First-principles data

1. PbGeSnSSe2 (space group Amm2, no. 38): rev-vdW-DF2 (remark: doubtful: the cell and its end members may not have kept one structure) energy of mixing from Pb2SnSSe2 and Ge2SnSSe2 in the I4mm structure 18.87 meV/atom